Simulation summary

one W atom on free-standing graphene with a divacancy whose 4 rim atoms are replaced by N, at the transition state for passing through; r2SCAN+rVV10; distance from the sheet's mid-plane 0.00 Å; Bader charge of W 1.82 e; shortest W-N distance 1.97 Å; deformation energy of the sheet 1.29 eV
one Cd atom on free-standing graphene with a single C vacancy, at the transition state for passing through; r2SCAN+rVV10; distance from the sheet's mid-plane 0.06 Å; Bader charge of Cd 0.88 e; Hirshfeld moment of Cd 0.24 μB; net spin moment 2 μB; shortest Cd-C distance 1.92 Å; deformation energy of the sheet 3.69 eV
1T-SnS2 monolayer, free-standing, with adjacent upper-face and lower-face S vacancies at minimum separation and one Ta atom, at the top of the penetration barrier; r2SCAN+rVV10; distance from the sheet's mid-plane 1.02 Å; Bader charge of Ta 1.54 e; Hirshfeld moment of Ta 0.01 μB; net spin moment 1 μB; shortest Ta-S distance 2.15 Å; shortest Ta-Sn distance 2.82 Å
1T-PtSe2 monolayer, free-standing, with adjacent upper-face and lower-face Se vacancies at minimum separation and one Ta atom, at the top of the penetration barrier; r2SCAN+rVV10; distance from the sheet's mid-plane 0.17 Å; Bader charge of Ta 1.72 e; Hirshfeld moment of Ta 0.03 μB; net spin moment 1 μB; shortest Ta-Pt distance 2.37 Å; shortest Ta-Se distance 2.50 Å
one vanadium atom on free-standing monolayer 1H-TaS2 with one tantalum vacancy, relaxed adsorption geometry; rev-vdW-DF2 (remark: the same calculation in r2SCAN+rVV10 missed its lab check); distance from the sheet's mid-plane 0.00 Å
isolated zirconium atom on a free-standing hexagonal BN monolayer with a divacancy, at the top of the penetration barrier; r2SCAN+rVV10 (remark: an electronic state is unsure); distance from the sheet's mid-plane 0.00 Å; Bader charge of Zr 1.73 e; Hirshfeld moment of Zr 1.13 μB; net spin moment 0 μB; shortest Zr-N distance 1.99 Å; shortest Zr-B distance 2.31 Å
single rhenium adatom on suspended monolayer HfS2 (1T polytype) without defects, relaxed adsorption geometry; r2SCAN+rVV10 (remark: this method missed its lab check); distance from the sheet's mid-plane 2.06 Å
Pb single atom on pristine 1H-phase TaS2 monolayer, free-standing, relaxed adsorption geometry; rev-vdW-DF2 (remark: the same calculation in r2SCAN+rVV10 missed its lab check); distance from the sheet's mid-plane 3.39 Å
one Sb atom on free-standing monolayer h-BN with a divacancy, at the transition state for passing through; r2SCAN+rVV10; distance from the sheet's mid-plane 0.00 Å; Bader charge of Sb 1.12 e; Hirshfeld moment of Sb 0.47 μB; net spin moment 1 μB; shortest Sb-N distance 2.04 Å; shortest Sb-B distance 2.12 Å
Pb (single atom) / free-standing 1L h-BN with tetravacancy (1 N + 3 adjacent atoms missing), at the top of the penetration barrier; r2SCAN+rVV10; distance from the sheet's mid-plane 0.46 Å; Bader charge of Pb 1.29 e; Hirshfeld moment of Pb 0.00 μB; net spin moment 0 μB; shortest Pb-N distance 2.17 Å; deformation energy of the sheet 0.76 eV
Mg single atom on pristine 1H-phase MoSe2 monolayer, free-standing, at the top of the penetration barrier; r2SCAN+rVV10 (remark: the saddle is unconfirmed); distance from the sheet's mid-plane 0.61 Å; Bader charge of Mg 1.60 e; Hirshfeld moment of Mg 0.08 μB; net spin moment 2 μB; shortest Mg-Se distance 2.32 Å; shortest Mg-Mo distance 2.57 Å
one In atom adsorbed on 2% biaxially tensile-strained free-standing monolayer h-BN with a single B vacancy, relaxed adsorption geometry; r2SCAN+rVV10 (remark: this method missed its lab check); distance from the sheet's mid-plane 1.08 Å